DFT results

With PBEsol ΔSCF on r²SCAN geometries, we obtain for a vacant N site in c-boron nitride (charge +1, atom: B with 3 N at 1.52 Å, 1.7 Å from the defect) (remark: such values missed their lab check, which had only other elements) a B 1s BE shift vs. pristine crystal of 0.30 eV.

With r²SCAN+rVV10, we obtain for SiMe3(OMe) adsorbed on bare RuO2(110) (coverage 0.85 per nm², intact) (remark: the slab's magnetism is unchecked; the slab's magnetism is probably much exaggerated; at best metastable, as a reacted form is lower in r2SCAN+rVV10) a surface distortion energy of 0.12 eV, an adsorbate distortion energy of 0.24 eV, an interaction energy between the distorted adsorbate and distorted surface of -2.39 eV and an adsorption energy contribution from nonlocal vdW correlation of -0.63 eV.